Simulation summary

Crystal, Symmetry, Functional, Shear elastic modulus [GPa], Elastic modulus [GPa]
CuVF6, #2, r2SCAN, 27, 62
K2SiS4, #2, r2SCAN, 7, 19
V2Mo3H, #119, PBEsol, 100, 264
Mg3NiSi2O8, #166, r2SCAN+U, 124, 309